{"compound": "ordered Hg0.8Cd0.2S", "space_group": "R3m", "method": "Stillinger-Weber (force field)", "bulk modulus B [GPa]": 67}
{"compound": "Ge5Si", "space_group": "P3m1", "system": "-0.8% [0001] uniaxial strain", "method": "GFN1-xTB (tight binding)", "theoretical band-gap energy [eV]": 0.23}
{"compound": "LuBi2O4Cl", "space_group": "P4/mmm", "method": "DFT (LDA)", "theoretical band-gap energy [eV]": 1.10}
{"compound": "beryllium oxide (BeO)", "space_group": "P42/mnm", "system": "(100) in-plane biaxial strain of -1.2%", "lab value": "unstrained BeO (P63mc): thermal conductivity 240 W/(m K) (298 K); unstrained BeO (bromellite, P63mc): thermal conductivity 370 W/(m K) (in the basal plane); unstrained BeO (wurtzite, P63mc): thermal conductivity 250 W/(m K) (ceramic)", "method": "PET-OMat-S+D3(BJ) (machine-learned potential)", "lattice thermal conductivity (κ_xx + κ_yy + κ_zz)/3 at 300 K [W m⁻¹ K⁻¹]": 237.1, "basal-plane (⊥ c) lattice thermal conductivity at T = 300 K [W m⁻¹ K⁻¹]": 187.9, "lattice thermal conductivity κ_L along c at 300 K [W m⁻¹ K⁻¹]": 335.4, "mean κ_lat of the monoisotopic crystal at T = 300 K [W m⁻¹ K⁻¹]": 239.4}
{"compound": "Zn3SeTe2", "space_group": "P63mc", "method": "DFT-PBEsol", "bulk modulus B [GPa]": 54}
{"compound": "Ti2S2SeTe", "space_group": "P3m1", "method": "rev-vdW-DF2", "average volume per atom [Å³/atom]": 21.6}
{"compound": "CsH2N", "space_group": "P1", "method": "DFT-r2SCAN", "static dielectric constant κ": 7.8}
{"compound": "NbNi2Ag", "space_group": "P4/mmm", "method": "MACE-MPA-0 (machine-learned potential)", "Voigt–Reuss–Hill shear modulus [GPa]": 47.92, "VRH Young's modulus [GPa]": 128.3, "c11 [GPa]": 186.8, "c12 [GPa]": 92.21, "c13 [GPa]": 114.9, "c33 [GPa]": 178.3}